DFT (PBEsol) predicts that neutral hydrogen at an interstitial site (H_i) in Ag2Pd5Zr [I4/mmm] (supercell of 32 atoms) has a density of states within about 0.4 eV of the Fermi energy of 0.353 states/eV per atom.
WC predicts that hafnium on the strontium site (Hf_Sr) in Cu4Sr2GeAs3 [C222] (1/6 substitution) has a density of states within about 0.4 eV of the Fermi energy of 0.234 states/eV per atom.